Calculated properties

Formula; Symmetry; Method; Density of states within about 0.2 eV of the Fermi level [states/eV per atom]
hexagonal BaNiGa; P6₃/mmc, hexagonal; HSE03; 0.841